Calculated properties

r²SCAN+rVV10 gives Ba3NbOP3 in Pnma, no. 62 an energy spacing of the two uppermost valence bands of 0.00 eV.

r²SCAN+rVV10 gives K2CeI4Cl2 in C2/m an energy spacing of the two uppermost valence bands of 0.25 eV.

r²SCAN+rVV10 predicts that B2Cs2HfO6 in R-3m, no. 166 has an energy spacing of the two uppermost valence bands of 0.38 eV.

DFT (r2SCAN) predicts that AcK3O6Y2 in C2/m, no. 12 has an energy spacing of the two uppermost valence bands of 0.07 eV.

r²SCAN+rVV10 predicts that MgZn2Br6·6H2O in Immm, no. 71 has an energy spacing of the two uppermost valence bands of 0.00 eV.

DFT (r2SCAN) predicts that Ag3FO4Se in P-43m, no. 215 has an energy spacing of the two uppermost valence bands of 0.10 eV.

DFT (r2SCAN) gives PbAs2O6 in P63/mcm an energy spacing of the two uppermost valence bands of 1.11 eV.

r²SCAN+rVV10 gives Cl29Cs11Tl6 in C2/m, no. 12 an energy spacing of the two uppermost valence bands of 0.00 eV.

r²SCAN+rVV10 gives Ba3N2Sb2Sr3 in P6_3/mmc, no. 194 an energy spacing of the two uppermost valence bands of 0.14 eV.

r²SCAN+rVV10 predicts that KLiBaCl4 in P21/m has an energy spacing of the two uppermost valence bands of 0.00 eV.

r²SCAN+rVV10 predicts that C15H18BrNO4S in P2_1, no. 4 has an energy spacing of the two uppermost valence bands of 0.15 eV.

DFT (r2SCAN) predicts that O4PbY2 in Fd-3m, no. 227 has an energy spacing of the two uppermost valence bands of 0.00 eV.